When arsenic on the aluminum site in aluminum nitride (charge -1, spin 1/2, about Cs symmetry, nucleus: Al with 4 N at 1.82 to 1.91 Å, 3.43 Å from the atom with the most spin) is calculated with r2SCAN on HSE06 geometries (remark: this charge is never the stable one), the quadrupole coupling constant C_Q(²⁷Al) is -4.35 MHz and the atomic spin population (Voronoi partitioning) is 0.008 electrons.